Q: What does PBEsol give for RbPbCl3 in No. 148 (under biaxial strain of -0.8% in the (11-20) plane)?
A: The energy relative to the unstrained structure is 0.218 meV/atom and the mean in-plane stress (negative in compression) is -0.118 GPa.

Task: estimate the rev-vdW-DF2 result for Ni2AsI in No. 160.
Answer: volume per atom 20 Å³/atom

Q: What does HSE06 give for ordered Ga0.5Al0.375In0.125As0.75P0.25 in No. 8?
A: The volume per atom is 23 Å³/atom.

Q: What does r2SCAN+D3(BJ) give for KOsOBr4 in No. 12?
A: The d_min(Br–first shell) is 2.497 angstrom and the longest Br–neighbour distance in the first coordination sphere is 2.525 angstrom.

Task: estimate the HSE06 result for K3TeO3F3 in R3 (+3% biaxial strain in the (0001) plane, other dimensions held).
Answer: computed Eg^dir 4.567 eV and mean in-plane stress (negative in compression) 2.350 GPa

Task: estimate the HSE06 result for Lu2MnIr4As3 in No. 115 (remark: not the ground state).
Answer: total magnetic moment per atom 0.4 Bohr magnetons per atom

Task: estimate the TPSS result for MgTe in No. 225 (uniaxial strain ∥ [001]: +1%).
Answer: median energy of optical transitions 4.384 eV, energy relative to the unstrained structure 0.674 meV/atom and σ_uniaxial (tensile > 0) 0.807 GPa

Task: estimate the LDA result for C3H12AlN in No. 160 (+3.6% biaxial strain in (11-20), no Poisson relaxation) (remark: doubtful).
Answer: hole effective mass mh* harmonically averaged over directions 3.220 m_e

Task: estimate the r2SCAN+D3(BJ) result for C4H6AuF6N2P in No. 205 (uniaxial strain ∥ [110]: +2%) (remark: doubtful: the cells may differ in a second way, such as a distortion that only some of them made, so their differences needn't come from the stated change).
Answer: computed band gap 5.0 eV

Q: What does TPSSh give for ordered Be3Cd0.5Hg0.5S4 in No. 216?
A: The computed Eg^dir is 3.354 eV and the median energy of optical transitions is 7.767 eV.

Task: estimate the evGW0@r2SCAN result for ordered Rb0.5Na0.5AgSe in No. 12.
Answer: computed band gap 3.6 eV

Q: What does PBEsol give for BaRhBiO6 in No. 162?
A: The volume per atom is 16 Å³/atom.